TPSS run on BaSc2ZrS4 (space group C2/m), +1.5% biaxial strain in the (001) plane finished: average DOS within approximately ±0.2 eV of the Fermi level = 0.429 states/eV per atom
GGA-PBEsol run on TiTa₂C₃ (space group #164) finished: volume per atom = 10.6 Å³ per atom